Computed values

Q: What does r²SCAN+rVV10 give for C4H8Cl2O in C2/c?
A: The average Bader volume of C is 9.0 Å^3, the average Bader volume of H is 6.4 Å^3, the average Bader volume of O is 17.0 Å^3 and the average Bader volume of Cl is 31.5 Å^3.